Formula, Symmetry, Case, Method, Energy required to separate the solid into free neutral atoms [eV per atom], expt.
Ag₂Sc, I4/mmm, -, r2SCAN meta-GGA, 3.55, -
skutterudite CeFe₄P₁₂, -, -, r2SCAN meta-GGA, 4.32, -
Au₂Zr, I4/mmm, structure relaxed at the r²SCAN level, RPA, 4.76, -
Cu₂S₄SnTl₂, Ibam, -, r2SCAN+rVV10, 3.61, -
α-W, -, -, r2SCAN meta-GGA, 7.97, cohesive energy = 8.8 eV per atom (sublimation energy)
YNi2B2C, I4/mmm, -, r2SCAN meta-GGA, 6.13, -
HfMo2, Fd-3m, -, r2SCAN meta-GGA, 6.06, -
KYbSiS4, P21, -, r2SCAN meta-GGA, 4.27, -
BFe₂O₁₂P₃, P6₃/m, -, r2SCAN meta-GGA, 5.55, -
CaFeSi2O6, C2/c, -, r2SCAN+rVV10, 6.24, -
lacunar spinel GaS₈V₄, F4̄3m, -, r2SCAN+rVV10, 4.80, -
B₄K₂O₇, P1̄, -, r2SCAN+rVV10, 6.22, -
Fe₁₂O₁₉Pb, P6₃/mmc, -, r2SCAN meta-GGA, 5.16, -
BaPd(IO3)4, P1, -, r2SCAN meta-GGA, 3.24, -
chalcopyrite As₂CdGe, -, -, r2SCAN meta-GGA, 2.82, -
eulytine (Bi₄O₁₂Si₃), -, -, r2SCAN+rVV10, 5.32, -
O₄WZn, P2/c, -, r2SCAN meta-GGA, 5.59, -
zinc blende AsIn, -, -, r2SCAN meta-GGA, 3.02, cohesive energy = 3.13 eV per atom (zincblende)
rock salt EuO, -, structure relaxed at the r²SCAN level, RPA, 5.25, -
IrZr, Pm3̄m, -, r2SCAN meta-GGA, 7.25, -
ZrSeS, P3m1, -, r2SCAN meta-GGA, 5.41, -
rock salt SY, -, -, r2SCAN meta-GGA, 5.80, -
LiSrAl3N4, P-1, -, r2SCAN+rVV10, 5.19, -
CaOSZn, P6₃mc, -, r2SCAN meta-GGA, 4.43, -
A15 Cr3Ga, Pm-3n, -, r2SCAN meta-GGA, 3.33, -
C₂SiTi₃ MAX phase, -, -, r2SCAN meta-GGA, 6.59, -
YAB (Al₃B₄O₁₂Y), -, -, r2SCAN+rVV10, 6.88, -
orthorhombic AsCr, -, -, r2SCAN meta-GGA, 3.57, -
Bi₃ClO₄, C2/c, -, r2SCAN meta-GGA, 3.79, -
Cd₂O₁₂S₃Tl₂, P2₁3, -, r2SCAN meta-GGA, 4.08, -
AlB2-type B₂U, -, -, r2SCAN meta-GGA, 6.57, "cohesive energy = 430.3 kcal/mol, or 6.22 eV per atom (derived from the formation enthalpy)"
C₂GeTi₃, P6₃/mmc, -, r2SCAN meta-GGA, 6.48, -